Simulation summary

Within r2SCAN, Hf3TcRu2 (space group P4/mmm) is found to have an electric field gradient Vzz at Tc of 3.35 ×10²¹ V/m², a Tc quadrupolar asymmetry parameter ηQ of 0.00, a magnitude of the Tc quadrupole coupling constant of 10.4 MHz, a max. NQR freq. (Tc) of 1.74 MHz, an electric field gradient Vzz at Ru of -1.97 ×10²¹ V/m² and a Ru quadrupolar asymmetry parameter ηQ of 0.00.